Computed values

r²SCAN+U shifted to the HSE06 gap predicts that Fe5(PO4)4 (P-1) has a principal refractive index at 589 nm (axis inclined 37° to c) of 1.61, a refractive index at 589 nm in a direction 14° from the a axis of 1.80 and a principal refractive index at 589 nm (axis inclined 55° to c) of 1.82.

r²SCAN shifted to the HSE06 gap predicts that Sm3DyO6 (R-3) has a RI at 589 nm (polarization ⊥ c) of 1.95 and an index of refraction for c-polarized light (589 nm) of 1.96.

r²SCAN+U shifted to the HSE06 gap gives FeAuF6 (R-3) a RI at 589 nm (polarization ⊥ c) of 1.90 and an index of refraction for c-polarized light (589 nm) of 1.96.

r²SCAN shifted to the HSE06 gap + SOC predicts that Li2CaPbCl6 (R3) has a RI at 589 nm (polarization ⊥ c) of 1.90 and an index of refraction for c-polarized light (589 nm) of 1.87.

r²SCAN shifted to the HSE06 gap + SOC predicts that KBiP2S7 (P21/c) has a refractive index at 589 nm in a direction 11° from the a axis of 2.66, an index of refraction for b-polarized light (589 nm) of 2.74 and a principal refractive index at 589 nm (axis inclined 11° to c) of 2.87.

r²SCAN shifted to the HSE06 gap predicts that PdPO4·H2O (C2/c) has an index of refraction for b-polarized light (589 nm) of 2.14, a refractive index at 589 nm in a direction 19° from the a axis of 2.22 and a principal refractive index at 589 nm (axis inclined 41° to c) of 2.38.

r²SCAN shifted to the HSE06 gap gives lithium tetrachlorogallate (P21/c) an index of refraction for b-polarized light (589 nm) of 1.68, a principal refractive index at 589 nm (axis inclined 37° to c) of 1.70 and a refractive index at 589 nm in a direction 40° from the a axis of 1.72.

r²SCAN shifted to the HSE06 gap predicts that Ba2AlRuO6 (R-3m) has a RI at 589 nm (polarization ⊥ c) of 2.39 and an index of refraction for c-polarized light (589 nm) of 2.58.

r²SCAN+rVV10 shifted to the HSE06 gap predicts that Rb2LiCdBr5 (Cmc21) has a refractive index for 589 nm light polarised parallel to the a-axis of 1.80, an index of refraction for b-polarized light (589 nm) of 1.81 and an index of refraction for c-polarized light (589 nm) of 1.78.

r²SCAN+rVV10 shifted to the HSE06 gap predicts that La4SeS5 (Immm) has a refractive index for 589 nm light polarised parallel to the a-axis of 2.63, an index of refraction for b-polarized light (589 nm) of 2.68 and an index of refraction for c-polarized light (589 nm) of 2.60.

r²SCAN shifted to the HSE06 gap gives NaCuMgSe2 (P2/c) a refractive index at 589 nm in a direction 38° from the a axis of 2.31, a principal refractive index at 589 nm (axis inclined 49° to c) of 2.33 and an index of refraction for b-polarized light (589 nm) of 2.36.

r²SCAN+rVV10 shifted to the HSE06 gap predicts that CsLiThBr6 (P-31c) has a RI at 589 nm (polarization ⊥ c) of 1.74 and an index of refraction for c-polarized light (589 nm) of 1.73.